Computed values

PBEsol predicts that rhombohedral ZnPbO$_3$ (R32) (71% unlike-species pairs, R32 ordering) has a DOS near E$_F$ (about ±0.4 eV) of 0.417 states/eV per atom and a relative energy E$_{rel}$ (reference: R3c ordering) of 29.50 meV atom⁻¹. rSCAN predicts that monoclinic Fe$_2$Al$_9$ (P2$_1$/c) has a DOS near E$_F$ (about ±0.4 eV) of 0.437 states/eV per atom. BEEF-vdW gives cubic AuGeSb (P2$_1$3) a DOS near E$_F$ (about ±0.4 eV) of 0.464 states/eV per atom. rMS-RPBEl predicts that tetragonal Sc$_3$RhCo$_2$ (P4/mmm) (remark: doubtful: the cells may be in different spin or electronic states, so their differences needn't come from the stated change) has a DOS near E$_F$ (about ±0.4 eV) of 0.464 states/eV per atom. PBEsol gives trilayer nickelate La438 (pressurized to 6 GPa) a DOS near E$_F$ (about ±0.4 eV) of 0.299 states/eV per atom. LDA gives monoclinic Sr$_6$LiMgIn$_4$ (C2/m) (under uniaxial strain of -1.5% in the [100] direction) a DOS near E$_F$ (about ±0.4 eV) of 0.715 states/eV per atom. r²SCAN gives orthorhombic Sn$_2$Si$_4$C$_5$Ge (Pmm2) (pressurized to 10 GPa) a DOS near E$_F$ (about ±0.4 eV) of 0.077 states/eV per atom. r2SCAN+D3(BJ) gives trigonal NbW$_2$S$_8$ (P-3m1) a DOS near E$_F$ (about ±0.4 eV) of 0.335 states/eV per atom. r2SCAN+D3(BJ) predicts that trigonal ordered TiTaS$_{2.5}$Se$_{1.5}$ (P3m1) (pressurized to 3 GPa) has a DOS near E$_F$ (about ±0.4 eV) of 0.365 states/eV per atom. GAM gives tetragonal Mg$_2$Mo$_4$NiRh$_5$ (I4/mmm) (biaxially strained by -2% in the (001) plane) a DOS near E$_F$ (about ±0.4 eV) of 0.702 states/eV per atom. r²SCAN predicts that orthorhombic Ba$_2$PdGa$_3$ (Fmmm) has a DOS near E$_F$ (about ±0.4 eV) of 0.646 states/eV per atom. MS-B86bl gives orthorhombic ordered MnPd$_2$Si$_{0.5}$Ge$_{0.5}$ (Amm2) (spin polarisation off) a DOS near E$_F$ (about ±0.4 eV) of 1.000 states/eV per atom. optB88-vdW predicts that TiSn2NbSe8 (P3m1) (on the lattice of TiSn2NbS8) has a DOS near E$_F$ (about ±0.4 eV) of 0.335 states/eV per atom. GAM gives V4Pd4AgAu3 (C2) (+1% biaxial strain in the (001) plane) a DOS near E$_F$ (about ±0.4 eV) of 0.901 states/eV per atom and a largest on-site spin moment of 0.000 μB. LDA gives trigonal ordered NbS$_{0.5}$Se$_{0.5}$Te (P3m1) (27% unlike-species pairs, P3m1 ordering) a DOS near E$_F$ (about ±0.4 eV) of 0.800 states/eV per atom. PBEsol predicts that Mo3AsP2 (R32) (R32 order with 42% unlike pairs) has a DOS near E$_F$ (about ±0.4 eV) of 0.427 states/eV per atom and an energy difference ΔE with respect to the R32 arrangement having 67% dissimilar-atom pairs of -11.62 meV atom⁻¹. PBEsol predicts that trigonal CdCu$_7$O$_8$ (P3m1) ((0001) in-plane biaxial strain of -1.5%, no out-of-plane cell relaxation) has a DOS near E$_F$ (about ±0.4 eV) of 0.989 states/eV per atom, a strain energy E$_s$ of 4.899 meV atom⁻¹ and a ⟨σ$_∥$⟩ (tension positive) of -4.362 GPa. r2SCAN+rVV10 gives orthorhombic ordered TiCoSi$_{0.5}$Ge$_{0.5}$ (Pmc2$_1$) (25% unlike-species pairs, Pmc21 ordering) a DOS near E$_F$ (about ±0.4 eV) of 0.706 states/eV per atom. PBEsol predicts that trigonal Ni$_2$Au$_3$CuSn$_6$ (P-31c) has a DOS near E$_F$ (about ±0.4 eV) of 0.398 states/eV per atom. HSE12 predicts that Sc4Mn2Fe2Si3Ge (Pm) (-3% biaxial strain in the (010) plane) has a DOS near E$_F$ (about ±0.4 eV) of 0.286 states/eV per atom, an electron spin polarization in an energy window around E$_F$ of -38.12 % and a largest on-site spin moment of 4.010 μB. PBEsol gives Ta3WTi2C6 (P-3m1) a DOS near E$_F$ (about ±0.4 eV) of 0.324 states/eV per atom. r²SCAN predicts that SrCoAlO6 (P-31c) (on the lattice of SrCoGaO6) (remark: doubtful: two programs disagree under PBEsol) has a DOS near E$_F$ (about ±0.4 eV) of 0.494 states/eV per atom, an electron spin polarization in an energy window around E$_F$ of -99.79 % and a largest on-site spin moment of 1.407 μB. HSE06 predicts that tetragonal Ti$_2$NbSn (P4$_2$/mmc) (keeping the Ti$_2$VSn lattice) has a DOS near E$_F$ (about ±0.4 eV) of 1.105 states/eV per atom. BLYP predicts that orthorhombic AgCu$_2$GaS$_4$ (Pmn2$_1$) has a DOS near E$_F$ (about ±0.4 eV) of 0.660 states/eV per atom.